At the r2SCAN+rVV10 level, ScY₂Cs₃S₆ [C2/m] shows an electron effective mass for density of states calculations of 1.3 m0, an electron effective density of states (Nc) at room temperature of 3.5e+19 cm^-3, an energy separation to the next conduction band of 0.50 eV, an effective hole mass of 0.98 m0, a density of states effective mass of holes of 1.9 m0 and a 300 K effective density of valence-band states N_V of 6.4e+19 cm^-3. According to DFT-r2SCAN, Rh₃TaTi₂ [P4/mmm] has a wavelength at the reflectance minimum of 460 nm and a reflectivity at the bottom of the spectral dip of 51 %. According to r2SCAN+U, Rb2PuBr6 [P21/c] has a Pu-site μ_spin magnitude (incl. SOC) of 3.83 μB. At the r2SCAN+U level, NpTa3O10 [Fddd] shows a mean atomic volume of 13.6 A^3/atom. At the r2SCAN+rVV10 level, BaSbI [Cmcm] shows a Sb quadrupolar coupling constant C_Q (absolute value) of 707 MHz, a highest-frequency Sb NQR line of 212 MHz, a zz component of the I electric-field-gradient tensor in its principal axis system of -6.69 ×10²¹ V/m², an EFG asymmetry (I) of 0.17, an I quadrupolar coupling constant C_Q (absolute value) of 111 MHz and a highest-frequency I NQR line of 33.2 MHz. According to DFT-r2SCAN, Zn₄PdIr [C2/m] has a Drude plasma energy ħΩ_p of 6.16 eV, an RMS Fermi velocity of 8.20 ×10⁵ m/s, a resistivity–mean free path product (ρλ) of 11.0 ×10⁻¹⁶ Ω m², a ħω_p,min of 5.26 eV, a maximum plasma frequency of 6.89 eV and a product of bulk resistivity and mean free path (ρ_0λ) along the optimal axis of 9.14 ×10⁻¹⁶ Ω m². At the DFT-r2SCAN level, Al₂Au₈Mg [P1̄] shows a formation enthalpy of -0.32 eV/atom. According to DFT-r2SCAN, CrHfAs₂ [P3̄m1] has a Drude plasma energy ħΩ_p of 3.00 eV, an RMS Fermi velocity of 4.21 ×10⁵ m/s, a resistivity–mean free path product (ρλ) of 24.5 ×10⁻¹⁶ Ω m², a ħω_p,min of 2.22 eV, a maximum plasma frequency of 3.32 eV and a product of bulk resistivity and mean free path (ρ_0λ) along the optimal axis of 19.4 ×10⁻¹⁶ Ω m². At the r2SCAN+U level, CuCaP₂O₇ [P1̄] shows a largest magnetic moment from the spin density integrated over an atomic sphere of 0.77 μB. According to DFT-r2SCAN, CuAgAl [I4mm] has a mean atomic volume of 14.3 A^3/atom. At the r2SCAN+rVV10 level, InSr₂SbTe₅ [Cmc2₁] shows a per-atom electron population of the occupied In(5s) states of 1.1, an occupied In 5s band center relative to the valence band maximum of -6.19 eV, a per-atom electron population of the occupied In(5p) states of 1.8, a per-atom electron population of the occupied Sb(5s) states of 1.9, an occupied Sb 5s band center relative to the valence band maximum of -8.61 eV and a per-atom electron population of the occupied Sb(5p) states of 2.7. At the DFT-r2SCAN level, Mg₇Sr₆ [R3̄m] shows a formation enthalpy of -0.03 eV/atom. According to DFT-r2SCAN, Zn₂CoY [Cmcm] has an Y-4d N(E_F) per eV per Y atom of 0.55, a Co-3d N(E_F) per eV per Co atom of 0.63 and a Zn-3d N(E_F) per eV per Zn atom of 0.011. According to DFT-r2SCAN, Ga₅Pt₂Sr₅ [C2/m] has an ε″ (interband, 0.5 eV) of 71, an ε″ (interband, 0.75 eV) of 40, an ε″ (interband, 1 eV) of 27, an ε″ (interband, 1.25 eV) of 19, an ε″ (interband, 1.5 eV) of 15 and an ε″ (interband, 2 eV) of 9.2. According to r2SCAN+rVV10, PaBaK₂Te₄ [P2/m] has an effective electron mass in the b direction of 4.7 m0. At the r2SCAN+rVV10 shifted to the HSE06 gap level, Rb2PbSeS [P21/m] shows a refractive index n (λ → ∞) of 2.26, a high-frequency dielectric constant of 5.10, a n at 589 nm of 2.65, a birefringence in the long-wavelength limit of 0.242, a birefringence value (Δn) at λ = 589 nm of 0.494 and a direct absorption onset at α = 1 μm⁻¹ of 2.02 eV.